| Compound | Method | Remark | E_ads (vs. isolated atom, negative = bound) [eV] |
|---|---|---|---|
| isolated Mo adatom on Ru(0001) with 0.25 ML of Mo substituted into the surface layer | r²SCAN+rVV10 | this method missed its lab check on metal adatoms; the added element's arrangement is assumed | -5.202 |
| a single Mo adatom on Cu(100) with a quarter monolayer of I | PBEsol | the same calculation in r2SCAN+rVV10 missed its lab check on metal adatoms; the added element's arrangement is assumed | -3.852 |
| a single Cu adatom on Ta(110) with Cu in a quarter of its top layer | PBEsol | the same calculation in r2SCAN+rVV10 missed its lab check on metal adatoms; the added element's arrangement is assumed | -3.861 |
| isolated Nb adatom on Mo(110) | PBEsol | the same calculation in r2SCAN+rVV10 missed its lab check on metal adatoms | -6.808 |
| isolated Cu adatom on Ir(111) covered with 0.25 ML of C | r²SCAN+rVV10 | this method missed its lab check on metal adatoms; the added element's arrangement is assumed | -4.219 |
| single iridium adatom on rhodium (111) subjected to 3% in-plane biaxial compression | RPBE | the same calculation in r2SCAN+rVV10 missed its lab check on metal adatoms; functionals disagree on its spin | -4.381 |
| one In atom adsorbed on Si(111) with each topmost Si atom capped by a single H | rev-vdW-DF2 | the same calculation in r2SCAN+rVV10 missed its lab check on metal adatoms; a lower site between the capping atoms may have been missed | -0.787 |
| W adatom (single) on W(110), top layer W_3Pb in composition | PBEsol | the same calculation in r2SCAN+rVV10 missed its lab check on metal adatoms; the adatom is metastable, as it's lower once it enters or rearranges the surface; the added element's arrangement is assumed | -6.680 |